Calculated properties

SOGGA11 run on AuCuMg4 [I422, no. 97] finished: atomic volume = 19.9 Å3/atom
SOGGA run on Hf2S6Zr [Cm, no. 8] finished: atomic volume = 21.4 Å3/atom